DFT results

ordered Mg0.5Zn0.5O [P-4m2] / PET-OMat-S (machine-learned potential) / bulk modulus 120 GPa
Sr2CaF6 [P-3m1] / DFT-LDA / bulk modulus 91 GPa
Cd4Se2STe [Pm] / Stillinger-Weber (force field) / bulk modulus 52 GPa
ZrTi2N3 [Immm] / MACE-MPA-0 (machine-learned potential) / bulk modulus 248 GPa
ordered Na0.125Li0.875F [Fm-3m] / SevenNet-0+D3(BJ) (machine-learned potential) / bulk modulus 61 GPa
Li6AsPO8 [Pm] / MACE-MPA-0+D3(BJ) (machine-learned potential) / bulk modulus 77 GPa
ordered Mg0.75Zn0.25Se [Pm-3m] / PET-OMat-S (machine-learned potential) / bulk modulus 58 GPa
ordered In0.75Ga0.25Se [Pm] / PBE+D3(BJ) / bulk modulus 28 GPa
NiCuAl2 [P4/mmm] / DFT (PBEsol) / bulk modulus 152 GPa
CoIr [P4/mmm] / optB88-vdW / bulk modulus 277 GPa
HfZrTi2N4O2 [P1] / SevenNet-l3i5 (machine-learned potential) / bulk modulus 201 GPa
CdZnAsI [R3m] / DFT (PBEsol) / bulk modulus 29 GPa
Al3As2P [Cmc21] / DFT (PBE) / bulk modulus 72 GPa
NaAg3Ge2S6 [P1] / MACE-MPA-0 (machine-learned potential) / bulk modulus 41 GPa
Hf5Al2C3 [R-3m] / PET-MAD-S 1.6 (machine-learned potential) / bulk modulus 142 GPa
ordered InP0.5Sb0.5 [P3m1] / PET-OMAD-S+D3(BJ) (machine-learned potential) / bulk modulus 54 GPa